Simulation summary

Compound; Case; Theory; Remark; Result
amorphous indium gallium zinc oxide with an atomic ratio of In:Ga:Zn = 10:1:1; "In atom (bonded to 6 O; 2.90 Å from the defect) at interstitial H (charge +1; as a hydroxyl; nearest metals In at 2.7 Å, In at 2.7 Å, In at 2.9 Å, Zn at 3.1 Å and In at 3.1 Å)"; r²SCAN; "such values missed their lab check, which had only other elements; a learned potential made the glass; the sign means little, as η is near 1"; "¹¹⁵In NMR quadrupolar coupling parameter C_Q 180 MHz; asymmetry parameter of the nuclear quadrupole interaction 0.98"
amorphous In-Zn-O with In:Zn = 2:1; "In atom (neighbours O at 2.12, 2.13, 2.15 and 2.18 Å; H at 1.79 Å; nearest metal Zn at 3.09 Å; 1.79 Å from the defect) at an O vacancy holding one H (charge +1; as H on metal; the missing O was bonded to 2 In and 1 Zn; nearest metals Zn at 1.8 Å, In at 2.1 Å, In at 2.6 Å, In at 3.7 Å and Zn at 3.8 Å)"; LAK on r²SCAN geometries; "such values missed their lab check, which had only other elements; a learned potential made the glass; includes a lasting rearrangement of the glass"; "¹¹⁵In NMR quadrupolar coupling parameter C_Q 214 MHz; asymmetry parameter of the nuclear quadrupole interaction 0.84"
amorphous indium gallium zinc oxide with an atomic ratio of In:Ga:Zn = 2:1:3; "In atom (bonded to 5 O; to 6 O without the defect; 2.44 Å from the defect) at an O vacancy holding one H (charge +1; as H on metal; the missing O was bonded to 4 In; nearest metals In at 2.1 Å, In at 2.2 Å, In at 2.4 Å, In at 2.7 Å and Zn at 3.0 Å)"; r²SCAN; "such values missed their lab check, which had only other elements; a learned potential made the glass"; "¹¹⁵In NMR quadrupolar coupling parameter C_Q 332 MHz; asymmetry parameter of the nuclear quadrupole interaction 0.47"
amorphous In-Ga-O with In:Ga = 1:1; "In atom (bonded to 6 O; 2.94 Å from the defect) at an O vacancy holding two H (charge +2; as one H on metal and a hydroxyl; the missing O was bonded to 3 Ga; nearest metals Ga at 1.9 Å, Ga at 2.0 Å, Ga at 2.4 Å, In at 3.3 Å and Ga at 3.3 Å)"; LAK on r²SCAN geometries; "such values missed their lab check, which had only other elements; a learned potential made the glass; the sign means little, as η is near 1"; ¹¹⁵In NMR quadrupolar coupling parameter C_Q 68 MHz
amorphous indium gallium zinc oxide with an atomic ratio of In:Ga:Zn = 2:1:2; In atom (bonded to 5 O at 2.03 to 2.21 Å), defect-free, melt-quenched sample 5; LAK on r²SCAN geometries; "such values missed their lab check, which had only other elements; a learned potential made the glass"; ¹¹⁵In NMR quadrupolar coupling parameter C_Q 224 MHz
amorphous In-Zn-O with In:Zn = 1:1; "In atom (bonded to 6 O; 2.59 Å from the defect) at interstitial H (charge +1; as a hydroxyl; nearest metals In at 2.6 Å, In at 2.6 Å, In at 2.8 Å, Zn at 2.9 Å and Zn at 3.1 Å)"; r²SCAN; "such values missed their lab check, which had only other elements; a learned potential made the glass"; "¹¹⁵In NMR quadrupolar coupling parameter C_Q 132 MHz; asymmetry parameter of the nuclear quadrupole interaction 0.84"
amorphous In-Ga-O with In:Ga = 3:1; "In atom (bonded to 6 O; 3.91 Å from the defect) at interstitial H (charge -1; as H on metal; nearest metals In at 1.8 Å, In at 1.9 Å, Ga at 2.8 Å, In at 3.1 Å and In at 3.4 Å)"; HSE06 on r²SCAN geometries; "such values missed their lab check, which had only other elements; a learned potential made the glass; usually not the lowest form at this charge"; ¹¹⁵In NMR quadrupolar coupling parameter C_Q 219 MHz
amorphous indium gallium zinc oxide with an atomic ratio of In:Ga:Zn = 3:1:1; In atom (bonded to 5 O at 2.06 to 2.29 Å), defect-free, melt-quenched sample 6; LAK on r²SCAN geometries; "such values missed their lab check, which had only other elements; a learned potential made the glass"; ¹¹⁵In NMR quadrupolar coupling parameter C_Q 160 MHz
amorphous indium gallium zinc oxide with an atomic ratio of In:Ga:Zn = 2:1:1; In atom (bonded to 6 O at 2.08 to 2.58 Å), defect-free, melt-quenched sample 8; LAK on r²SCAN geometries; "such values missed their lab check, which had only other elements; a learned potential made the glass"; ¹¹⁵In NMR quadrupolar coupling parameter C_Q 232 MHz
amorphous indium gallium zinc oxide with an atomic ratio of In:Ga:Zn = 2:3:1; "In atom (bonded to 5 O; 3.86 Å from the defect) at an O vacancy (charge +2; the missing O was bonded to 2 Ga and 1 Zn; nearest metals Zn at 2.2 Å, In at 2.5 Å, Ga at 2.7 Å, Ga at 3.0 Å and Zn at 3.2 Å)"; HSE06 on r²SCAN geometries; "such values missed their lab check, which had only other elements; a learned potential made the glass"; ¹¹⁵In NMR quadrupolar coupling parameter C_Q 372 MHz
amorphous In2O3; In atom (bonded to 6 O at 2.08 to 2.38 Å), defect-free, quenched sample 6; LAK on r²SCAN geometries; "such values missed their lab check, which had only other elements; a learned potential made the glass"; ¹¹⁵In NMR quadrupolar coupling parameter C_Q -248 MHz
amorphous In-Zn-O with In:Zn = 5:1; "In atom (bonded to 5 O; 3.71 Å from the defect) at an O vacancy holding one H (charge +1; as H on metal; the missing O was bonded to 3 In and 1 Zn; nearest metals In at 2.1 Å, In at 2.2 Å, In at 2.6 Å, Zn at 3.3 Å and In at 3.4 Å)"; LAK on r²SCAN geometries; "such values missed their lab check, which had only other elements; a learned potential made the glass; the sign means little, as η is near 1"; ¹¹⁵In NMR quadrupolar coupling parameter C_Q 116 MHz
amorphous indium gallium zinc oxide with an atomic ratio of In:Ga:Zn = 1:4:1; "In atom (bonded to 6 O; 3.53 Å from the defect) at an O vacancy (charge +2; the missing O was bonded to 3 In and 1 Ga; nearest metals In at 2.4 Å, In at 2.5 Å, In at 2.5 Å, Ga at 2.5 Å and Ga at 3.2 Å)"; r²SCAN; "such values missed their lab check, which had only other elements; a learned potential made the glass; includes a lasting rearrangement of the glass; the sign means little, as η is near 1"; "¹¹⁵In NMR quadrupolar coupling parameter C_Q 207 MHz; asymmetry parameter of the nuclear quadrupole interaction 0.97"
amorphous In-Ga oxide (In:Ga = 1:2); "In atom (bonded to 5 O and 1 H; to 5 O without the defect; 2.10 Å from the defect) at interstitial H (charge -1; as H on metal; nearest metals Ga at 1.8 Å, In at 2.0 Å, In at 2.1 Å, Ga at 3.0 Å and Ga at 3.6 Å)"; HSE06 on r²SCAN geometries; "such values missed their lab check, which had only other elements; a learned potential made the glass; usually not the lowest form at this charge"; ¹¹⁵In NMR quadrupolar coupling parameter C_Q 242 MHz
amorphous indium gallium zinc oxide with an atomic ratio of In:Ga:Zn = 5:1:6; In atom (bonded to 5 O at 2.05 to 2.39 Å), defect-free, melt-quenched sample 6; LAK on r²SCAN geometries; "such values missed their lab check, which had only other elements; a learned potential made the glass"; ¹¹⁵In NMR quadrupolar coupling parameter C_Q -118 MHz
amorphous In-Ga-O with In:Ga = 2:1; In atom (bonded to 5 O at 2.08 to 2.40 Å), defect-free, melt-quenched sample 6; r²SCAN with semicore states; "such values missed their lab check, which had only other elements; a learned potential made the glass"; ¹¹⁵In NMR quadrupolar coupling parameter C_Q -115 MHz